Simulation summary

Na2AsTe3 (P21/c); hybrid DFT (HSE06); calculated electronic band gap 1.32 eV
Zr3SiO8 (I-42m); r2SCANh; calculated electronic band gap 5.45 eV
NaErP2S6 (P-1); hybrid DFT (HSE06) (remark: 4f levels left out); calculated electronic band gap 3.57 eV
TaMo2O6 (P42/mnm); hybrid DFT (HSE06); calculated electronic band gap 0.91 eV
CsZnPO4 (Pnma); hybrid DFT (HSE06); calculated electronic band gap 6.09 eV
Zr3NiH (Cmcm); DFT (r2SCAN); calculated electronic band gap 0.00 eV
Cu2CdGeTe3S (Cm); hybrid DFT (HSE06); calculated electronic band gap 0.75 eV
Ca4TeS3 (R3m); DD-r2SCANH with spin-orbit coupling; calculated electronic band gap 3.66 eV
VAlB (Cmcm); DFT (r2SCAN); calculated electronic band gap 0.00 eV
LiBC4N4 (P-43m); DD-r2SCANH; calculated electronic band gap 10.83 eV
HgNO2 (P21/c); hybrid DFT (HSE06); calculated electronic band gap 3.27 eV
Ta2O5 (C2); hybrid DFT (HSE06); calculated electronic band gap 3.80 eV; vs experimental value: Ta2O5 (phase not stated): band gap = 4.0 eV (n-type)